First-principles data

crystal; case; method; remark; Hf 4f7/2 binding energy (referenced to the vacuum level of the adsorbate-free surface, calibrated to one measured line) [eV]
hydroxylated m-HfO2(-111) with terminal and bridging OH coverages of 2.3 and 2.3 nm⁻²; "Hf atom (in C8H13HfO; bonded to O and 6 C, and to 2 O of the surface) of the adsorbed product of the step O-H* + Hf(MeCp)2Me(OMe) → O-Hf(MeCp)Me(OMe)* + MeCpH, surface coverage 0.76 nm⁻²"; PBEsol ΔSCF on r2SCAN+rVV10 geometries; "its lab check passed, but had no case like this; its calibration, in a metal, may not carry over; the product may have lower forms; less sure for a transition metal in a compound"; 20.72